Compound  System  Theory  Remark  Energy of solution of germanium from rutile GeO2, forming monoclinic ZrO2 [eV per Ge]
free-standing (101) slab of tetragonal (P42/nmc) ZrO2 with 6 cation layers  indexed on a 3.6 × 3.6 × 5.2 Å cell, with 2 H2O taken up on each face, doped with 1 Ge for Zr per 45 Å² cell, dopants in the second cation layer  LDA on r²SCAN+rVV10 geometries  not checked against measurements  -0.336